First-principles data

Crystal & Space group & Case & Theory & Remark & Result & measured \\
\hline
A-type Y$_{2}$O$_{3}$ & - & +1.6% biaxial strain in the (0001) plane & DFT-r2SCAN & - & low-frequency dielectric constant 20.2 & unstrained Y2O3 (cubic, Ia-3): static permittivity 15 \\
KLiCu2Br4 & I222 & - & DFT-r2SCAN & without LO-TO splitting & highest optical phonon frequency at Γ 303 cm-1 & - \\
cubic MgYPdRh & #216 & - & DFT-r2SCAN & - & calculated energy gap 0.00 eV & - \\
Cd3AsClI2 & No. 6 & - & MACE-MPA-0 (machine-learned potential) & - & modulus of rigidity (Hill average) 6.47 GPa; E$_{Hill}$ 17.25 GPa; Poisson's ratio (Voigt–Reuss–Hill average) 0.332; speed of sound (longitudinal, polycrystalline) 2.394 km/s; transverse sound velocity v$_{t}$ of the polycrystalline aggregate 1.200 km/s; Debye temperature from elastic constants 120.2 K & - \\
tetragonal CdHgZn$_{2}$Se$_{4}$ & #111 & +1.5% shear strain between [110] and [001] & Stillinger-Weber (force field) & - & strain energy per atom 0.478 meV atom⁻¹; shear stress 0.406 GPa & - \\
orthorhombic VRuIrPt & #47 & - & vdW-DF2 & - & mean atomic volume 15.3 Å³/atom & - \\
tetragonal ScPd$_{4}$ZnGa$_{2}$ & #123 & - & MACE-MPA-0 (machine-learned potential) & doubtful: it relaxed to a cell whose proportions differ from the given one's by over 8% & bulk modulus K 130 GPa & - \\
trigonal ZrGeC$_{2}$ & #156 & - & SCAN+rVV10 & - & mean atomic volume 14.3 Å³/atom & - \\
orthorhombic Ga$_{3}$AlSb$_{2}$As$_{2}$ & #38 & - & DFT-r2SCAN & - & hole effective mass (harmonic mean over directions) 0.094 m_e; max. Γ phonon freq. (computed cell) 345.7 cm-1; ΔH$_{mix}$ relative to Ga$_{3}$AlSb$_{4}$ (Amm2) and Ga$_{3}$AlAs$_{4}$ (Amm2) 36.56 meV atom⁻¹ & - \\
monoclinic BiSbTe$_{2}$S & #10 & - & r2SCAN+D3(BJ) & without LO-TO splitting & highest optical phonon frequency at Γ 213 cm-1 & - \\
orthorhombic SnGeSi$_{6}$ & #25 & +4.5% shear strain between [010] and [001] & DFT-HSE06 & - & calculated energy gap 0.69 eV & - \\
hexagonal Ca$_{3}$SeC$_{3}$ & #187 & -2.25% uniaxial strain along [0001], other dimensions held & DFT-PBEsol & - & calculated energy gap 1.08 eV & - \\
KRb2Cu3As2 & R-3m & - & HISS & - & electron band mass 0.46 m_e & - \\
orthorhombic Hf$_{2}$VCN$_{2}$ & #44 & - & DFT-HSE06 & not the ground state; doubtful & average DOS within approximately ±0.2 eV of the Fermi level 0.364 states/eV per atom & - \\
AgCo2BO4 & I-42m & - & TASK & not the ground state & hole effective mass (harmonic mean over directions) 2.780 m_e; largest local spin magnetic moment μ$_{spin}$ 2.647 μ_B & - \\
monoclinic LiSbO$_{2}$ & #15 & - & r2SCAN+D4 & without LO-TO splitting & highest optical phonon frequency at Γ 615 cm-1 & - \\